According to r2SCAN+U+rVV10, monoclinic C<sub>10</sub>H<sub>12</sub>Cl<sub>6</sub>FeO<sub>8</sub>Ru<sub>2</sub> (P2<sub>1</sub>/c, No. 14) has a calculated E<sub>g</sub> of 2.72 eV.
At the DFT-HSE06 level, rhombohedral K<sub>2</sub>NiPt<sub>3</sub>O<sub>6</sub> (R-3m, No. 166) shows a calculated E<sub>g</sub> of 0.00 eV.